Calculated properties

HfSn2 (P6_222, No. 180), (0001) in-plane biaxial strain of +2.4%; r2SCAN+SOC; calculated energy gap 0.0 eV
ZrReS3Te (P3m1, No. 156), (0001) biaxial strain, ε_∥ = +2.4%, ε_⊥ = 0; DFT (PBE); average DOS within approximately ±0.2 eV of the Fermi level 0.693 states/eV per atom
Mg6ZnO7 (R-3m, No. 166), uniaxial ε_[11-20] = +2%, ε_⊥ = 0; DFT (r2SCAN); calculated E_g (direct) 4.154 eV
Na3LiS4 (P-3m1, No. 164), (0001) biaxial strain, ε_∥ = +2.4%, ε_⊥ = 0; DFT (LDA); m_e* 0.77 mₑ
Ti3VWC5 (R3m, No. 160); PET-OMAD-S (machine-learned potential); volume 10 A^3/atom
CdHgZnS3 (P3m1); DFT (PBEsol); volumetric mass density 5.699 g/cc; mean nearest-neighbour (NN) spacing 2.424 Å; length of lattice vector a 4.006 Å; lattice constant c 9.947 Å; average of the 4 shortest interatomic distances from the S site 2.468 Å
Sr2HfSnO6 (P4/mmm, No. 123); DFT (r2SCAN) (remark: doubtful: it includes the strain energy of another functional's geometry); formation energy from the elements -3.1 eV per atom
Ce2SbO2 (I4/mmm, No. 139), lattice fixed to that of Ce2BiO2; DFT (PBEsol); spin polarization near the Fermi level 92.07 %; maximum site-projected spin moment 0.531 μ_B